formula  space group  case  functional  ²⁷Al quadrupolar coupling constant [MHz]  local spin population from Voronoi analysis [electrons]
alpha-Al2O3  R-3c  La on Al's site, charge +1, spin 1/2, about C1 symmetry, nucleus: Al with 6 O at 1.84 to 1.98 Å, 1.88 Å from the atom with the most spin  PBEsol on HSE06 geometries  1.59  -0.003